Computed values

compound  case  theory  remark  formation energy with EF at the electrode Fermi level, relative to Cl₂ and N₂ molecules [eV]
substitutional Cl on the N site in the TiN(111)/orthorhombic Hf₀.₅Zr₀.₅O₂/TiN(111) stack with 5.6 extra O atoms per nm²  0.9 Å inside the electrode from interface 1, at a site bonded to 6 Ti, 6.3×10¹³ per cm²  LAK  one site in one model; not checked against measurements  4.92